Simulation summary

compound, symmetry, theory, remark, net magnetization [μB per atom]
Na2W6N9, P-62m, r²SCAN, -, 0.00
KLiNb2O4, P-3m1, r²SCAN, -, 0.00
ordered Sr0.5Ca0.5Mg2N2, #164, HSE06, -, 0.00
In19Se18, #164, r2SCAN+rVV10, -, 0.00
PdNa2Se2, #36, r2SCAN+rVV10, -, 0.00
Sc2Sr3Si3O12, #230, HSE06, -, 0.00
BeReTi2, #51, PBEsol, -, 0.00
Sc4N3, #166, r²SCAN, -, 0.00
BeMg26O27, #225, r2SCAN+rVV10, -, 0.00
Ge2Si11, #62, HSE06, -, 0.00
Cr7Mg5O16, #35, r²SCAN, the magnetic order is undecided, 0.39
CoGe2Si2, #100, r²SCAN, -, 0.00
TiO, #59, r²SCAN, the magnetic order is undecided, 0.00
NaSnN, R3m, r2SCAN+rVV10, -, 0.00
Al16Fe7Ti6, #225, r²SCAN, -, 0.12
Li2MgNi, P4mm, r²SCAN, -, 0.00